DFT results

[r2SCAN ΔSCF on r2SCAN+rVV10 geometries] OH-terminated amorphous Al2O3 (7.2 OH nm⁻²), Cl atom (bonded to Al; accepting 2 H bonds from O) of intact adsorbed AlMe2Cl, areal coverage of 0.90 per square nanometer (remark: its lab check passed, but had no case like this; one small patch, and a learned potential made the glass; the surface is metastable, as it has a lower form; a bond of the surface opens): binding energy E_b of the chlorine 2p3/2 level with respect to the vacuum level of the surface without adsorbates (calibrated to one measured line) = 203.98 eV
[r2SCAN ΔSCF on r2SCAN+rVV10 geometries] hydroxylated MgO(111) substrate with 13.1 × 10¹⁴ bridging OH groups/cm², Cl atom (bonded to Si; accepting 2 H bonds from O; one of 2 alike) of intact adsorbed SiCl4, areal coverage of 1.09 per square nanometer (remark: its lab check passed, but had no case like this; a bond of the surface opens): binding energy E_b of the chlorine 2p3/2 level with respect to the vacuum level of the surface without adsorbates (calibrated to one measured line) = 201.43 eV
[r2SCAN ΔSCF on r2SCAN+rVV10 geometries] bare Ru(0001) surface, Cl atom (bonded to Mo) of intact adsorbed MoCl5, areal coverage of 0.99 per square nanometer (remark: its lab check passed, but had no case like this; a charge-transfer final state, so the main line may lie higher): binding energy of the Cl 2p3/2 photoemission line (zero at the Fermi level, calibrated using one measured line) = 197.19 eV
[r2SCAN ΔSCF on r2SCAN+rVV10 geometries] OH-terminated amorphous SiO2 (4.1 OH nm⁻²), Cl atom (in Cl2MoO; bonded to Mo; accepting an H bond from O; one of 2 alike) of the adsorbed product of the step O-H* + O-MoOCl3* → (O)2MoOCl2* + HCl (earlier: MoOCl4 binds at O-H and loses Cl as HCl), areal coverage of 0.69 per square nanometer (remark: its lab check passed, but had no case like this; one small patch, and a learned potential made the glass; the surface is metastable, as it has a lower form; the product may have lower forms): binding energy E_b of the chlorine 2p3/2 level with respect to the vacuum level of the surface without adsorbates (calibrated to one measured line) = 205.00 eV
[PBEsol ΔSCF on r2SCAN+rVV10 geometries] bare W(110) surface, Cl atom (in Cl2HSi; bonded to Si) of reacted SiHCl3 (split into Cl2HSi (on W) and Cl (on W)), areal coverage of 0.88 per square nanometer (remark: its lab check passed, but had no case like this; other products may be lower): binding energy of the Cl 2p3/2 photoemission line (zero at the Fermi level, calibrated using one measured line) = 199.01 eV
[r2SCAN ΔSCF on r2SCAN+rVV10 geometries] H–Si(111) (one Si–H bond per top-layer atom), Cl atom (bonded to Si of the surface; one of 2 alike) of reacted Cl2 (split into 2 × Cl (on Si)), areal coverage of 0.87 per square nanometer (remark: other products may be lower): binding energy E_b of the chlorine 2p3/2 level with respect to the vacuum level of the surface without adsorbates (calibrated to one measured line) = 203.60 eV
[PBEsol ΔSCF on r2SCAN+rVV10 geometries] bare Ir(111), Cl atom (bonded to Mo, and to Ir of the surface; Cl-Mo 2.57 Å, Cl-surface Ir 2.38 Å; one of 2 alike) of intact adsorbed MoOCl4, coverage 0.98 per nm² (remark: its lab check passed, but had no case like this; partly dissociated, with a bond stretched by over 18%; at best metastable, as a reacted form is lower): binding energy of the Cl 2p3/2 photoemission line (zero at the Fermi level, calibrated using one measured line) = 198.16 eV
[r2SCAN ΔSCF on r2SCAN+rVV10 geometries] Si-terminated bare CoSi2(111) surface (outermost trilayer Si-Co-Si), Cl atom (in Cl3Ta; bonded to Ta, and to Si of the surface) of reacted TaCl5 (split into Cl3Ta (on Co and Si), Cl (on Si) and Cl (on Co and Si)), areal coverage of 0.91 per square nanometer (remark: its lab check passed, but had no case like this; other products may be lower): binding energy of the Cl 2p3/2 photoemission line (zero at the Fermi level, calibrated using one measured line) = 198.62 eV
[r2SCAN ΔSCF on r2SCAN+rVV10 geometries] half-monolayer (2×1) phase of O in triply coordinated sites on Mo(110), Cl atom (bonded to Si, and to Mo of the surface) of intact adsorbed SiMe3Cl, areal coverage of 0.89 per square nanometer (remark: its lab check passed, but had no case like this; at best metastable, as a reacted form is lower): binding energy of the Cl 2p3/2 photoemission line (zero at the Fermi level, calibrated using one measured line) = 199.75 eV
[PBEsol ΔSCF on r2SCAN+rVV10 geometries] surface-hydroxylated m-HfO2(-111) (2.3 OH_t and 2.3 OH_br per nm²), Cl atom (bonded to Si; accepting an H bond from O) of intact adsorbed Si(nPr)Cl3, areal coverage of 0.76 per square nanometer (remark: its lab check passed, but had no case like this; at best metastable, as a reacted form is lower): binding energy E_b of the chlorine 2p3/2 level with respect to the vacuum level of the surface without adsorbates (calibrated to one measured line) = 204.05 eV
[HSE06 ΔSCF on r2SCAN+rVV10 geometries] clean monoclinic ZrO2(-111) surface, Cl atom (in Cl4Si2; bonded to Si; Cl-Si 2.03 Å; one of 2 alike) of reacted Si2Cl6 (split into Cl4Si2 (on O and Zr) and 2 × Cl (on Zr)), areal coverage of 0.75 per square nanometer (remark: its lab check passed, but had no case like this; other products may be lower): binding energy E_b of the chlorine 2p3/2 level with respect to the vacuum level of the surface without adsorbates (calibrated to one measured line) = 205.47 eV
[HSE06 ΔSCF on r2SCAN+rVV10 geometries] gaseous silicon dichloride (SiCl2), Cl atom (bonded to Si; one of 2 alike), free gas-phase molecule: Cl 2p3/2 ionization potential (IP, relative to vacuum, aligned to one experimental line) = 206.10 eV, Cl 2p3/2 XPS chemical shift referenced to the Cl atom bonded to H in the free HCl molecule = -1.29 eV
[r2SCAN ΔSCF on r2SCAN+rVV10 geometries] O/TiN(111) (1 ML in bulk-continuation N sites, 1/3 of the O present as OH), Cl atom (bonded to Ti of the surface) of reacted ClF3 (split into Cl (on Ti), 2 × F (on Ti) and HF (with H from the slab, with no bond to the surface)), areal coverage of 1.08 per square nanometer (remark: its lab check passed, but had no case like this; an idealized termination; other products may be lower): binding energy of the Cl 2p3/2 photoemission line (zero at the Fermi level, calibrated using one measured line) = 197.81 eV
[r2SCAN ΔSCF on r2SCAN+rVV10 geometries] clean amorphous InGaZnO4 surface, Cl atom (bonded to Zr) of intact adsorbed ZrCl4, areal coverage of 0.86 per square nanometer (remark: its lab check passed, but had no case like this; one small patch, and a learned potential made the glass): binding energy E_b of the chlorine 2p3/2 level with respect to the vacuum level of the surface without adsorbates (calibrated to one measured line) = 204.23 eV
[PBEsol ΔSCF on r2SCAN+rVV10 geometries] clean β-Si3N4(0001) surface, Cl atom (bonded to Si, and to Si of the surface) of intact adsorbed SiMe3Cl, areal coverage of 0.67 per square nanometer (remark: its lab check passed, but had no case like this; the surface is metastable, as it has a lower form; at best metastable, as a reacted form is lower): binding energy E_b of the chlorine 2p3/2 level with respect to the vacuum level of the surface without adsorbates (calibrated to one measured line) = 206.34 eV
[PBEsol ΔSCF on r2SCAN+rVV10 geometries] bare RuAl(110), Cl atom (bonded to Si, and to Ru of the surface; one of 2 alike) of intact adsorbed SiH2Cl2, coverage 1.00 per nm² (remark: its lab check passed, but had no case like this; at best metastable, as a reacted form is lower): binding energy of the Cl 2p3/2 photoemission line (zero at the Fermi level, calibrated using one measured line) = 200.53 eV
[r2SCAN ΔSCF on r2SCAN+rVV10 geometries] bare NiAl (110) substrate, Cl atom (in C2H6ClSi; bonded to Si, and to Al of the surface) of reacted SiMe2Cl2 (split into C2H6ClSi (on Al and Ni) and Cl (on Al and Ni)), areal coverage of 1.08 per square nanometer (remark: its lab check passed, but had no case like this; other products may be lower): binding energy of the Cl 2p3/2 photoemission line (zero at the Fermi level, calibrated using one measured line) = 199.14 eV
[RPBE ΔSCF on r2SCAN+rVV10 geometries] bare Pnma-NiSi(010) (shortest cell edge along b), Cl atom (in Cl3MoO; bonded to Mo) of reacted MoOCl4 (split into Cl3MoO (on Ni and Si) and Cl (on Si)), areal coverage of 0.89 per square nanometer (remark: its lab check passed, but had no case like this; the thin slab distorts; the surface is metastable, as it has a lower form; other products may be lower): binding energy of the Cl 2p3/2 photoemission line (zero at the Fermi level, calibrated using one measured line) = 198.05 eV
[r2SCAN ΔSCF on r2SCAN+rVV10 geometries] bare Ge(100) p(2×2) surface with tilted dimers, Cl atom (bonded to Ge of the surface; one of 2 alike) of reacted Cl2 (split into 2 × Cl (on Ge)), areal coverage of 0.78 per square nanometer (remark: other products may be lower): binding energy E_b of the chlorine 2p3/2 level with respect to the vacuum level of the surface without adsorbates (calibrated to one measured line) = 203.08 eV